Computed values

ZrTiPd2 [P4/mmm] (-0.5% biaxial strain in the (001) plane) was studied in SevenNet-0 (machine-learned potential), where its total energy per atom referenced to zero strain equals 0.102 meV atom⁻¹ and its avg. in-plane stress (+ = tension) equals -0.179 GPa.
Au8In2PbSb4Sn [Cmmm, no. 65] (shear strain of +1.5% between the [100] and [010] directions) was studied in DFT (r2SCAN), where its average DOS within approximately ±0.4 eV of the Fermi level equals 0.413 states/eV per atom, its total energy per atom referenced to zero strain equals 0.021 meV atom⁻¹ and its shearing stress equals 0.017 GPa.
Within PET-OMat-S (machine-learned potential), GeNi9Sb2 [P4/mmm, no. 123] (uniaxial [001] strain of -2%) is found to have a total energy per atom referenced to zero strain of 2.260 meV atom⁻¹ and an axial stress under uniaxial loading (tensile positive) of -2.906 GPa.
Mg2CdI6 (magnesium cadmium iodide) [C2/m, no. 12] (pressure: 4 GPa) was studied in rev-vdW-DF2, where its electron effective mass m* equals 0.50 m_0.
intermetallic TiIr2Ni [I-4m2, no. 119] was studied in RPA@PBEsol (remark: doubtful: it includes the strain energy of another functional's geometry), where its formation energy equals -0.50 eV atom⁻¹.
Within hybrid DFT (HSE06), MgScAlTe4 (magnesium scandium aluminum telluride) [I-4, no. 82] (uniaxial [110] strain of +1%) (remark: doubtful) is found to have a mh* (harmonic average over directions) of 0.918 m_0.
TaW3Se5Te3 [P3m1] was studied in TM, where its average DOS within approximately ±0.4 eV of the Fermi level equals 0.508 states/eV per atom.
CoPtZnO4 (cobalt platinum zinc oxide) [Imma, no. 74] was studied in DFT (r2SCAN), where its average DOS within approximately ±0.4 eV of the Fermi level equals 0.358 states/eV per atom, its near-EF spin polarization equals -78.40 % and its highest spin magnetic moment among all atomic sites equals 2.714 μ_B.
Ba2AlTaO6 [Fm-3m] was studied in DFT (PBEsol), where its bulk modulus B equals 176 GPa.
intermetallic Ti3RuRh2 [P4/mmm, no. 123] was studied in PET-OMat-S (machine-learned potential), where its average volume per atom equals 14.8 Å^3/atom.
Within PET-OMat-S (machine-learned potential), intermetallic CuAg5Sn2 [Pm, no. 6] (uniaxial [001] strain of -1%) (remark: doubtful: this method may have relaxed the cell to another structure than the given one) is found to have a total energy per atom referenced to zero strain of -0.154 meV atom⁻¹ and an axial stress under uniaxial loading (tensile positive) of -0.044 GPa.
GeSi5 [P-3m1, no. 164] (uniaxial ε_[0001] = +2%, ε⊥ = 0) was studied in DFT (PBEsol) (remark: without LO-TO splitting), where its highest Γ-point phonon frequency equals 493 cm-1.
Nb2PdSe4 (niobium palladium selenide) [C2/m, no. 12] was studied in HISS, where its average volume per atom equals 19.9 Å^3/atom.
Within DFT (r2SCAN), C9Ca9SeTe2 [P-62m, no. 189] is found to have an average volume per atom of 20.1 Å^3/atom.
Within DFT (LDA), intermetallic W3Pd2 [I4/mmm, no. 139] (remark: doubtful: it includes the strain energy of another functional's geometry) is found to have a formation energy of 0.08 eV atom⁻¹.
ScSeTe [P-1] was studied in DFT (r2SCAN) (remark: without LO-TO splitting), where its highest Γ-point phonon frequency equals 261 cm-1.